First-principles data

Within DFT (r2SCAN), Zr3Te [P42/n, no. 86] is found to have an elastic shear modulus of 42 GPa and a Young's modulus E of 113 GPa. Sr6Yb2As2Te5 [R-3m, no. 166] was studied in r²SCAN+rVV10, where its elastic shear modulus equals 23 GPa and its Young's modulus E equals 58 GPa.